Calculated properties

formula  space group  case  method  remark  result
Ga4B2As3Sb3  No. 156  -  PET-OMat-S (machine-learned potential)  -  lowest q = 0 optical phonon frequency ν_opt (minus sign if imaginary) 30.62 cm-1
Hg4CdSe2Te3  No. 44  +1% biaxial strain in the (010) plane  SOGGA  -  lowest q = 0 optical phonon frequency ν_opt (minus sign if imaginary) 19.16 cm-1
lead cadmium tin telluride (PbCdSnTe3)  No. 156  -  HSE06 hybrid DFT  -  lowest q = 0 optical phonon frequency ν_opt (minus sign if imaginary) 23.05 cm-1
ordered GeAs0.25P0.75  No. 107  at 3 GPa  MACE-MPA-0 (machine-learned potential)  -  lowest q = 0 optical phonon frequency ν_opt (minus sign if imaginary) 80.46 cm-1
In2AlP2Sb  No. 156  -  r2SCAN meta-GGA  -  lowest q = 0 optical phonon frequency ν_opt (minus sign if imaginary) 40.63 cm-1
yttrium gallium aluminum nitride (YGaAlN3)  No. 186  -  DFT (PBEsol)  -  lowest q = 0 optical phonon frequency ν_opt (minus sign if imaginary) 22.64 cm-1; ε_∞ (isotropic average) 6.421; mean κ_lat (T = 300 K) 30.79 W/(m K); lattice thermal conductivity perpendicular to the c axis at 300 K 40.37 W/(m K); κ_ph ∥ c at 300 K 11.64 W/(m K); orientation-averaged phonon thermal conductivity at 300 K for isotopically pure material 31.37 W/(m K)
GeS2  No. 122  -1.2% biaxial strain in the (110) plane  rev-vdW-DF2  doubtful: it relaxed to a cell whose proportions differ from the given one's by over 8%  lowest q = 0 optical phonon frequency ν_opt (minus sign if imaginary) 96.29 cm-1
CsRbLi4AsP  Pmm2  -  HSE06 hybrid DFT  -  lowest q = 0 optical phonon frequency ν_opt (minus sign if imaginary) 38.75 cm-1
scandium thallium indium chloride (ScTl2InCl6)  No. 146  +3% uniaxial strain along [1-100], other dimensions held  DFT (PBEsol)  -  lowest q = 0 optical phonon frequency ν_opt (minus sign if imaginary) 31.04 cm-1; ε_∞ (isotropic average) 3.965; polarization-averaged long-wavelength refractive index 1.991
Co2N  Pnnm  +1.8% shear strain between [010] and [100]  HSE06 hybrid DFT  -  lowest q = 0 optical phonon frequency ν_opt (minus sign if imaginary) 146.5 cm-1
TaNb3  P2/m  -  DFT (PBEsol)  -  lowest q = 0 optical phonon frequency ν_opt (minus sign if imaginary) 101.5 cm-1; electron-phonon coupling constant λ 1.176; electron MFP at 300 K 2.693 nm
Sc4HfCd intermetallic  No. 123  -  PET-OMat-S (machine-learned potential)  -  lowest q = 0 optical phonon frequency ν_opt (minus sign if imaginary) 56.81 cm-1